Q: What does transition-state theory with Eckart tunneling on r2SCAN-D4//ωB97X-D3(BJ) give for the gas-phase reaction MoH2Cp2 + Si(OOH)(OSiH3)3 → MoH(OOSi(OSiH3)3)Cp2 + H2 (second reactant: a molecular model of a hydroperoxide; surface modeled: silica) (remark: not checked against measurements; another of the model's groups binds in the highest saddle, which may lie too low)?
A: The log10 of the high-pressure-limit rate constant (cm³ molecule⁻¹ s⁻¹) at 100 °C is -33.1, the log10 of the high-pressure-limit rate constant (cm³ molecule⁻¹ s⁻¹) at 200 °C is -29.6, the log10 of the high-pressure-limit rate constant (cm³ molecule⁻¹ s⁻¹) at 300 °C is -27.3 and the log10 of the high-pressure-limit rate constant (cm³ molecule⁻¹ s⁻¹) at 400 °C is -25.6.

Task: estimate the HSE06 result for interstitial O in amorphous In-Ga-Zn oxide (In:Ga:Zn = 4:1:1) (at a site where it rests at charge 0 as a peroxide ion, with O bonded to Zn at 2.01 Å, In at 2.21 Å, In at 2.65 Å, and O bonded to In at 2.20 Å, In at 2.26 Å, Fermi level at the conduction band minimum, against ½O2) (remark: a learned potential made the glass; not checked against measurements, and a related check on crystals missed; a single hole may be bound too weakly; one site in one model; includes a lasting rearrangement of the glass).
Answer: charged-state formation energy (q = -1) 0.34 eV

Q: What does HSE06 on r2SCAN geometries give for an O atom (bonded to 1 In, 1 Ga and 2 Zn; 3.47 Å from the defect) at an O vacancy (charge +2; the missing O was bonded to 1 Ga and 2 Zn; nearest metals Zn at 2.1 Å, Zn at 2.3 Å, Ga at 2.9 Å, Zn at 3.1 Å and Zn at 3.2 Å) in amorphous phase of In-Ga-Zn-O with 1:1:4 cation stoichiometry (remark: such values missed their lab check; a learned potential made the glass)?
A: The C_Q (e²qQ/h) of ¹⁷O is -1.75 MHz.

Task: estimate the HSE06-D3(BJ)//r2SCAN+rVV10 result for the reaction O-H* + P(NMe2)3 → O-P(NMe2)2* + HNMe2 (first ligand exchange) on hydroxylated α-phase Al₂O₃(0001) at 15.3 bridging OH per nm² (periodic cell with a 1.37 nm² cross section).
Answer: E_LUMO − E_vac of the slab after reaction, with any gaseous byproduct removed -0.79 eV

Task: estimate the rev-vdW-DF2 result for the band of the antisymmetric La-O stretch of O bonded to Hf and three La (one mode per cell) at the reacting site after the step O-H* + O-HfCl3* → (O)2HfCl2* + HCl (earlier: HfCl4 binds at O-H and loses Cl as HCl) on hydroxylated hexagonal La2O3(0001), with 10.0 OH per nm² (1.2 nm² cell) (remark: not checked against measurements; one of several forms of this termination; the product may have lower forms).
Answer: infrared intensity per cell for polarization perpendicular to the surface 4.2 km/mol

Q: What does r2SCAN give for cleavage through a sheet of Ta on Rh sites in the (111) plane of Rh [Fm-3m] (4.0 Ta per nm² or 1 per 4 primitive cells of the plane, neutral cell, cut between atomic planes 2.19 Å apart) (remark: r2SCAN probably overstates the clean faces' magnetism)?
A: The largest site magnetic moment with the two halves pulled rigidly apart by 1.4 Å is 0.44 μ_B, the largest site magnetic moment with the two halves pulled rigidly apart by 2.2 Å is 0.53 μ_B and the largest site magnetic moment with the two halves moved rigidly far apart is 0.50 μ_B.

Task: estimate the r2SCAN+rVV10 result for the band of the Si-O stretch of OH bonded to Si (mixed with the motion of the slab's own bonds; 4 modes per cell) at the reacting site before the step O-H* + SiMe3(NC4H8) → O-SiMe2(NC4H8)* + CH4 on a-SiO₂ with 4.1 surface OH sites per nm² (lateral cell size 1.5 nm²) (remark: not checked against measurements; one small patch, and a learned potential made the glass).
Answer: infrared intensity per cell for polarization perpendicular to the surface 240 km/mol

Q: What does r2SCAN+rVV10 give for the etch step (*Ge)(*GeCl)(*Si)SiCl → (*Ge)(*Si)SiCl2 + *Ge (Cl moving from its neighbour; once the site has reacted with 1 Cl2) on bare Si₀.₅Ge₀.₅(100) in the p(2×2) buckled-dimer reconstruction (periodic slab with a lateral area of 1.22 nm²) (remark: one random arrangement of the alloy)?
A: The Si-Cl distance at the transition state (a bond that the reaction forms) is 2.45 Å and the germanium–chlorine separation in the transition state for the bond that breaks is 2.44 angstrom.

Task: estimate the DD-r2SCAN result for the N(O)–W(Hf) pair in HfZrO₄ (HZO) [Pc, monoclinic] (ordered alloy, ground-state structure in each charge state) (remark: the supercell may bias an open shell's anisotropy; not checked against measurements).
Answer: change in formation energy per unit tensile biaxial strain in the (001) plane for charge state -1 with the Fermi level at the valence band maximum 9 meV/% and strain derivative of the defect formation energy under uniaxial tension along [100], charge state -1, Fermi level at the VBM 34 meV/%

Task: estimate the r2SCAN molecular dynamics result for the recoil ejection of Hf(OH) from the surface of amorphous HfO2 with 6.7 OH per nm² (kick along the outward normal to the group Hf(OH) as a whole, which has 6 Hf-O bonds to the surface and whose Hf lies 2.22 Å below the highest atom, 1.19 nm² cell at 0 K, one trajectory after a recoil of 14.71 eV, the departing fragment being the kicked atoms with any ligands that hung on them, less any that have broken away) (remark: may be off, as the trajectory didn't conserve energy well; a learned potential made the glass).
Answer: force opposing the fragment's departure at 146.52 fs 0.75 eV/Å, force opposing the fragment's departure at 181.93 fs -1.53 eV/Å, force opposing the fragment's departure at 214.24 fs 1.17 eV/Å and force opposing the fragment's departure at 248.78 fs -1.31 eV/Å

Task: estimate the optB88-vdW on rev-vdW-DF2 geometries result for an ordered monolayer of the carboxylic acid C19H38O2 (R-COOH → RCOO* + H*, R = octadecyl, H* on a surface anion) on clean GaN(101̄0) surface (packing density 2.43 molecules/nm², 2 per supercell) (remark: this kind of calculation missed its lab check; such changes were mostly too negative).
Answer: vacuum level shift ΔE_vac on coating, excluding band bending -1.08 eV

Q: What does RPBE give for a Si dangling bond (backed by two Si and one Ge) near the interface of HfO2/SiO2 on Si0.75Ge0.25(001) strained to Si (0.4 Å into the Si0.75Ge0.25 from interface 1, the upper (001) face of Si0.75Ge0.25 against SiO2, total charge 0, reaction: Si-H + H2O → Si-OH + H2) (remark: one path at one site in one model; the products have a lower arrangement; not checked against measurements)?
A: The final-state energy minus the summed energies of the separate neutral passivated site and gas-phase H₂O molecule is 0.47 eV.

Q: What does HSE06-D3//r2SCAN+rVV10 give for Zr(NEtMe)4 adsorbed on hydroxylated β-Ga2O3(010), with 5.8 terminal OH and 5.8 bridging OH per nm² (not dissociated, surface concentration 0.49E14 cm-2) (remark: not checked against measurements; at best metastable, as a reacted form is lower in r2SCAN+rVV10)?
A: The adsorption energy (negative if bound) is -1.62 eV.

Task: estimate the r2SCAN+rVV10 result for one NH3 molecule on free-standing monolayer h-BN with a 16-atom hole (four rings, fused as in pyrene) whose 10 rim atoms each carry one H (the relaxed defect's two sides differ, and one is called the upper, in its physisorption well on the way out below).
Answer: height of its centre of mass above the sheet's mid-plane -0.23 Å, in-plane c.m. offset from the middle of the defect 1.05 angstrom, acute angle between the line from the molecule's N to the mean of its H and the sheet's normal 87 degrees, molecular Bader charge 0.02 e, d_min(N_mol–H_sheet) 2.42 angstrom and shortest intermolecular H···H separation between guest and sheet 2.42 angstrom

Q: What does r2SCAN+rVV10 give for Mg/V co-doped rocksalt AlN with 25% Mg and 12.5% V on the cation sites (fully relaxed Al₃₀Mg₁₂V₆N₄₈ supercell, one special quasi-random structure) (remark: this method missed its lab check)?
A: The energy relative to the wurtzite phase is 119.9 meV per formula unit.

Q: What does rev-vdW-DF2//r2SCAN+rVV10 give for the reaction Sn* + 4 F* + Hdmae(g) → Sn vacancy + SnF3(dmae)(g) + HF(g) (dmae = 2-dimethylaminoethoxide) at a top Sn atom (originally bonded to 5 O and 1 F) on fluorine-terminated rutile SnO₂(110) at 9.3 F nm⁻² (lateral cell area of 1.29 nm²) (remark: r2SCAN+rVV10 missed its lab check on which materials etch; sensitive to the slab's thickness)?
A: The total reaction energy per atom removed is 3.91 eV.

Q: What does PBEsol on HSE06 geometries give for Au on Ge's site in rutile GeO2 [P42/mnm] (charge 0, spin 1/2, about C2h symmetry, nucleus: O with 2 Ge at 1.87 to 1.92 Å and 1 Au at 1.96 Å, 1.96 Å from the atom with the most spin, mean of 2 alike)?
A: The a_iso(¹⁷O) is -8.11 MHz, the ¹⁷O anisotropic HFCC A_aniso (A∥ = A_iso + 2A_aniso) is -2.03 MHz, the eQV_zz/h at the ¹⁷O nucleus is 10.2 MHz and the ∫(ρ↑ − ρ↓) dV over the atom's Voronoi cell is 0.008 electrons.

Q: What does HSE06 give for N vacancy in the vicinity of the a-Si₃N₄/a-Al₂O₃ interface (distance to interface 2 = 3.1 Å, in a-Si₃N₄, Si coordination number 3) (remark: one site in one model; a metastable level; the glass itself may hold the carrier; the carrier is trapped on other atoms nearby; this method missed its lab check)?
A: The ε(+3/+2) − E_VBM, a-Si₃N₄ is 0.41 eV, the (+3/+2) charge transition level below the CBM of amorphous Si₃N₄ is 4.03 eV, the ε(+3/+2) − E_VBM, a-Al₂O₃ is 2.54 eV and the (+3/+2) charge transition level below the CBM of amorphous Al₂O₃ is 2.89 eV.

Q: What does r2SCAN+rVV10 give for a Cl atom (in AlCl2; bonded to Al, and to Pt of the surface) of the adsorbed product of the step AlCl3 → AlCl2* + Cl* on bare Pt(111) (coverage 0.94 per nm²) (remark: the program warned about the relaxation's electronic state; the product may have lower forms)?
A: The bond length d(Cl-Al) is 2.21 angstrom, the chlorine–platinum bond distance to the surface is 2.55 angstrom and the vertical offset Δz from the highest non-H atom of the pre-adsorption surface is 2.6 angstrom.

Task: estimate the r2SCAN+rVV10 result for the band of the antisymmetric W-F stretch of F bonded to W (mixed with the W-O stretch of OH bonded to Ga and W; the lower in wavenumber of 2 such; one mode per cell) at the reacting site before the step O-WF5* + H2O → O-WF4(OH)* + HF (earlier: WF6 binds at O-H and loses F as HF) on amorphous InGaZnO4 with 6.9 OH per nm² (1.2 nm² cell) (remark: not checked against measurements; one small patch, and a learned potential made the glass; less sure, as it couples to atoms that were held).
Answer: infrared intensity per cell for polarization perpendicular to the surface 8.8 km/mol

Q: What does optB88-vdW//rev-vdW-DF2 give for Mo(acac)3 adsorbed on Mo(110) precovered with 6.8 NH per nm² (1.75 nm² cell, acac: acetylacetonate) (remark: the same calculation in rev-vdW-DF2 missed its lab check on clean surfaces)?
A: The adsorption energy E_ads (negative = bound) is -4.11 eV and the weakening of adsorption relative to the clean surface (positive if weaker) is 2.40 eV.

Q: What does rev-vdW-DF2//r2SCAN+rVV10 give for the W(CO)₆ adsorption complex on an isolated two-dimensional WS₂ single layer (not dissociated, surface concentration 0.72E14 cm-2) (remark: not checked against measurements)?
A: The adsorption energy (negative if bound) is -0.33 eV.

Task: estimate the HSE06 result for V_N + H near the Al₂O₃/Al₀.₂₅Ga₀.₇₅N(0001) interface (distance from interface 1 1.5 Å, within Al₀.₂₅Ga₀.₇₅N, (0001) Ga-face in contact with Al₂O₃) (remark: one site in one model; the passivant doesn't stay bonded at the defect; its depth differs with its charge).
Answer: net spin moment of the cell at charge +3 1 μ_B, closest-neighbor bond length of the H atom, to O, charge state +3 1.014 angstrom, IAO charge of the H atom, charge state +3 0.38 e and largest atomic Hirshfeld spin population, on Ga, charge state +3 0.42 μ_B

Task: estimate the harmonic transition-state theory on r2SCAN+rVV10//rev-vdW-DF2 result for the conversion of one adsorbed N₂H₄ to 2 adsorbed NH₂ species on the ruthenium (101̄5) surface precovered by C₂H₅ at an areal density of 5.9 per nm² (simulation cell of 1.35 nm² in the surface plane) (remark: the same calculation in rev-vdW-DF2 missed its lab check on clean surfaces' barriers; the layer has a lower arrangement that the search missed; the layer rearranges into a higher form than its reference, and a lower one may exist; the search may have missed a lower arrangement of the layer; any barrier to entering the layer is left out).
Answer: log10 of the reactive sticking coefficient at 300 °C, neglecting site blocking by the layer -1.4

Q: What does r2SCAN-D4//ωB97X-D3(BJ) give for the gas-phase dissociation YCp2(SiH3) → YCp(SiH3) + Cp (remark: not checked against measurements)?
A: The energy required to break the bond at T = 0 K is 4.52 eV.

Task: estimate the HSE06 on r2SCAN geometries result for an O atom (bonded to 4 Zn; 3.71 Å from the defect) at interstitial H (charge +1; as a hydroxyl; nearest metals Zn at 2.5 Å, Zn at 2.6 Å, Zn at 2.6 Å, Zn at 2.7 Å and Zn at 2.7 Å) in amorphous Ga-Zn-O with Ga:Zn = 1:5 (remark: such values missed their lab check; a learned potential made the glass; includes a lasting rearrangement of the glass; the sign means little, as η is near 1).
Answer: C_Q (e²qQ/h) of ¹⁷O -1.57 MHz

Task: estimate the PBEsol on HSE06 geometries result for the Nb(Zr)–Oᵢ pair in m-zirconia (charge -2, spin 1/2, about C1 symmetry, nucleus: O with 1 Nb at 2.09 Å, 2 Zr at 2.09 to 2.17 Å and 2 O at 2.32 to 2.37 Å, part of the defect, 2.09 Å from the atom with the most spin).
Answer: a_iso(¹⁷O) -0.91 MHz, ¹⁷O anisotropic HFCC A_aniso (A∥ = A_iso + 2A_aniso) -4.61 MHz, eQV_zz/h at the ¹⁷O nucleus 1.79 MHz and ∫(ρ↑ − ρ↓) dV over the atom's Voronoi cell 0.032 electrons

Q: What does DD-PBE0 on r2SCAN geometries give for amorphous La₂Hf₂O₇ with one added Ru atom (+1 charge state, Fermi level at the middle of the gap, averaged over supercells using the most stable site in each) (remark: not checked against measurements; a learned potential made the glass; the glass settled further in some cells)?
A: The solution energy relative to an isolated Ru atom is -3.18 eV.

Q: What does ωB97M-V//r2SCAN+rVV10 with a CCSD(T) cluster correction give for the reaction GeH4(g) + H* → GeH3* + H2(g) (exchange with a surface group; the molecule's Ge atom gives one of its own H atoms to the leaving group, and takes the surface's) at a surface Sn atom next to Ge on H-covered Ge(001)-2×1 (2.56 nm² cell) (remark: not checked against measurements; the path's product lies well above the lowest)?
A: The reverse activation energy from the adsorbed products is 1.30 eV.

Task: estimate the r2SCAN result for an O atom (bonded to 1 Ga and 2 Zn; 3.21 Å from the defect) at an O vacancy (charge 0; the missing O was bonded to 3 Ga; nearest metals Ga at 1.5 Å, Ga at 1.8 Å, Ga at 2.4 Å, Zn at 3.2 Å and Ga at 3.5 Å) in amorphous Ga-Zn-O with Ga:Zn = 5:1 (remark: not checked against measurements; a learned potential made the glass; with the core hole its sign may differ).
Answer: initial-state chemical shift of the O 1s binding energy from its mean in the defect-free film -0.54 eV and defect-induced initial-state shift in the O 1s binding energy of the same atom -0.09 eV

Task: estimate the r2SCAN+rVV10 result for layered hexagonal (held flat) AlN with Zn on 16.7% of the cation sites and Zr on 16.7% of the cation sites (clamped to the wurtzite phase's (0001) plane at 0% biaxial strain, one quasi-random Al32Zn8Zr8N48 cell).
Answer: effective coordination number of Al 3.4, mean bond length of aluminum atoms 1.840 angstrom, effective coordination number of Zn 3.3, mean bond length of zinc atoms 1.940 angstrom, effective coordination number of Zr 4.1 and mean bond length of zirconium atoms 2.042 angstrom

Q: What does r2SCAN give for an In atom (bonded to 5 O; to 6 O without the defect; 2.68 Å from the defect) at an O vacancy (charge +2; the missing O was bonded to 4 In; nearest metals In at 1.7 Å, In at 2.5 Å, In at 2.7 Å, In at 2.7 Å and Zn at 3.5 Å) in amorphous In-Zn oxide (In:Zn = 1:1) (remark: such values missed their lab check, which had only other elements; a learned potential made the glass; the structure isn't a minimum in HSE06)?
A: The nuclear quadrupole interaction constant C_Q(¹¹⁵In) is 100 MHz and the electric field gradient asymmetry parameter is 0.60.